| Formula | Symmetry | Case | Functional | Result |
|---|---|---|---|---|
| Cu4MnTe4 (copper manganese telluride) | I-42m | (001) facet, 17.7-Å-thick slab | GGA-PBEsol | work function φ 4.6 eV |
| boron monoselenide (BSe) | - | aluminum at the boron position in a sheet, sublattice concentration 1/32 | GGA-PBEsol | E_vac − E_VBM 5.6 eV |